optB88-vdW//r2SCAN+rVV10 gives the reaction Hf(OiPr)4 → Hf(OiPr)3* + OiPr* (Hf(OiPr)4 = tetraisopropoxohafnium) on bare TaN(100) (cubic, distorted) (1.54 nm² periodic slab model) (remark: not checked against measurements; a structure isn't fully relaxed; its electronic state is in doubt; the ideal slab's distortion is peculiar to this cell) an energy change of reaction from isolated reactants to adsorbed products of -3.64 eV.

rev-vdW-DF2//r2SCAN+rVV10 predicts that the reaction O-H* + NiCp2 → O-Ni(C5H5)* + CpH (NiCp2 = bis(cyclopentadienyl)nickel) on methylated a-SiO2 slab modeling SiOCH, bearing 2.8 Si-CH3 groups and 1.4 OH groups per nm² (1.45 nm² periodic slab model) (remark: not checked against measurements; its electronic state is in doubt; one patch of a glass that a learned potential made; the slab may have a lower form) has an energy change of reaction from isolated reactants to adsorbed products of -0.14 eV and a ΔE_des (gaseous product) of 0.53 eV.

optB88-vdW//r2SCAN+rVV10 predicts that the reaction AlH3(NMe3) → AlH2(NMe3)* + H* (AlH3(NMe3) = trihydrido(trimethylamine)aluminium) at a full inhibitor layer of butanethiol (bound by BuSH → C4H9S* + ½ H2; 5.7 per nm²) on bare ruthenium(0001) (1.57 nm² periodic slab model) (remark: not checked against measurements; other bonds change too; the inhibitors move aside, over an unknown barrier) has an energy change of reaction from isolated reactants to adsorbed products of 0.23 eV.

RPBE//r2SCAN+rVV10 predicts that the reaction WCl5 → WCl4* + Cl* on bare molybdenum(110) (1.12 nm² periodic slab model) (remark: not checked against measurements; a structure isn't fully relaxed) has a ΔE_rxn (separated reactants → adsorbed products, surface annealed) of -4.48 eV.

r2SCAN+rVV10 gives the reaction MoCl5 → MoCl4* + Cl* at a full inhibitor layer of octylphosphonic acid (bound by OctPO3H2 → PC8H18O3* + ½ H2; 5.0 per nm²), less one molecule per cell, on clean TiN(100) surface (1.78 nm² periodic slab model) (remark: not checked against measurements; a product has no bond to the surface, and might desorb) an energy change of reaction from isolated reactants to adsorbed products of -2.10 eV.

rev-vdW-DF2//r2SCAN+rVV10 predicts that the reaction [C6H6N]* + MoF6 → F* + [C6H6N]MoF5* at a full inhibitor layer of aniline (bound by aniline → C6H6N* + ½ H2; 2.7 per nm²) on bare tungsten(110) (1.48 nm² periodic slab model) (remark: not checked against measurements) has an energy change of reaction from isolated reactants to adsorbed products of -1.54 eV.

rev-vdW-DF2//r2SCAN+rVV10 predicts that the reaction Hf(NMe2)4 → Hf(NMe2)3* + NMe2* (Hf(NMe2)4 = tetrakis(dimethylamido)hafnium) at a full inhibitor layer of (dimethylamino)trimethylsilane (bound by SiMe3(NMe2) + H* → SiC3H9* + C2H7N; 3.1 per nm²), less one molecule per cell, on (-111) facet of monoclinic HfO2 bearing 2.3 terminal and 2.3 bridging hydroxyl (OH) groups per square nanometer (1.31 nm² periodic slab model) (remark: not checked against measurements; other bonds change too; the reference layer relaxed to a lower form) has an energy change of reaction from isolated reactants to adsorbed products of -0.03 eV.

optB88-vdW//r2SCAN+rVV10 gives the reaction Ru(dmbd)(CO)3 → Ru(dmbd)(CO)2* + CO (Ru(dmbd)(CO)3 = tricarbonyl(2,3-dimethylbutadiene)ruthenium) on (0001) surface of β-Si3N4 bearing 6.0 Si-H bonds and 6.0 NH groups per square nanometer (1.50 nm² periodic slab model) (remark: not checked against measurements) an energy change of reaction from isolated reactants to adsorbed products of 1.14 eV, a reaction energy including product desorption, relative to the separated reactants of 1.33 eV and a ΔE_des (gaseous product) of 0.19 eV.

optB88-vdW//r2SCAN+rVV10 predicts that the reaction [C5H5N]* + Ru(tmm)(CO)3 → [C5H5N]Ru(tmm)(CO)2* + CO (Ru(tmm)(CO)3 = tricarbonyl(trimethylenemethane)ruthenium) at a full inhibitor layer of pyridine (bound by pyridine → C5H4N* + H*; 2.0 per nm²) on amorphous MoO3 with 4.1 OH per nm² (a model of molybdenum's native oxide) (1.46 nm² cell) (remark: not checked against measurements; one patch of a glass that a learned potential made) has a reaction energy including product desorption, relative to the separated reactants of 1.21 eV.

r2SCAN+rVV10 gives the reaction O-H* + Mo(C6H6)2 → O-Mo(C6H6)(C6H6·H)* on wurtzite-structure (B4) CoO(0001) with 5.7 bridging OH per nm², standing in for the native oxide of cobalt (1.40 nm² periodic slab model) (remark: not checked against measurements; a structure isn't fully relaxed) a ΔE_rxn (separated reactants → adsorbed products, surface annealed) of -0.29 eV.

r2SCAN+rVV10 predicts that the reaction MoOF3* + H2 → MoHOF2* + HF on O-MoOF3* product of O-H* + MoOF4 → O-MoOF3* + HF on hydroxylated monoclinic ZrO2(-111) with 4.5 bridging OH/nm² (1.33 nm² periodic slab model) (remark: not checked against measurements) has an energy change of reaction from isolated reactants to adsorbed products of 1.05 eV, a reaction energy including product desorption, relative to the separated reactants of 1.54 eV and a ΔE_des (gaseous product) of 0.48 eV.

r2SCAN+rVV10 predicts that the reaction O-[C3H9Si]* + MoO2Cl2 → O-MoOCl2(O[C3H9Si])* at a full inhibitor layer of (dimethylamino)trimethylsilane (bound by SiMe3(NMe2) + H* → SiC3H9* + C2H7N; 2.8 per nm²), less one molecule per cell, on hydroxylated wurtzite ZnO(0001), with 5.6 bridging OH per nm² (1.44 nm² cell) (remark: not checked against measurements; other bonds change too; the polar slab has an unscreened field) has an energy change of reaction from isolated reactants to adsorbed products of -1.82 eV.

rev-vdW-DF2//r2SCAN+rVV10 predicts that the reaction C4H7O* → C3H7* + CO* at a full inhibitor layer of butanal (bound by butanal → C4H7O* + ½ H2; 6.1 per nm²) on bare cobalt(0001) (1.47 nm² periodic slab model) (remark: r2SCAN+rVV10 missed its lab check on layers' densities and losses; the products may lie far above their lowest places) has a heat of reaction at the DFT energy level (ΔE), to adsorbed products of 0.36 eV.

r2SCAN+rVV10 gives the reaction Ru(tmm)(CO)3 → Ru(tmm)(CO)2* + CO* (Ru(tmm)(CO)3 = tricarbonyl(trimethylenemethane)ruthenium) at a full inhibitor layer of butanethiol (bound by BuSH → C4H9S* + ½ H2; 5.9 per nm²) on bare copper(100) (1.01 nm² periodic slab model) (remark: not checked against measurements; a product has no bond to the surface, and might desorb; a surface atom is drawn up, over an unknown barrier) an energy change of reaction from isolated reactants to adsorbed products of 2.40 eV.

optB88-vdW//r2SCAN+rVV10 predicts that the reaction Ge-H* + Si3H8 → Ge-SiH(SiH3)2* + H2 on H/Si0.5Ge0.5(100)-(2×1) (two H per dimer, one on each atom) (1.22 nm² periodic slab model) (remark: not checked against measurements; one random arrangement of the alloy) has an energy change of reaction from isolated reactants to adsorbed products of -0.85 eV, a reaction energy including product desorption, relative to the separated reactants of -0.76 eV and a ΔE_des (gaseous product) of 0.09 eV.

r2SCAN+rVV10 gives the reaction RuCpEt(CO)2 → RuC7H5O2* + C2H5* (RuCpEt(CO)2 = dicarbonyl(cyclopentadienyl)(ethyl)ruthenium) on disordered RuO2 layer on Ru(0001), with 3.8 OH per nm² (a model of ruthenium's native oxide) (1.57 nm² cell) (remark: not checked against measurements; one patch of a glass that a learned potential made) a ΔE_rxn (separated reactants → adsorbed products, surface annealed) of -1.88 eV.